Calculations on RbLiPu₂Se₄ (space group #63) with r2SCAN+rVV10 yield a theoretical smallest valence-to-conduction band separation at the same k-point of 0.69 eV and a theoretical E_gap with SO coupling of 0.60 eV.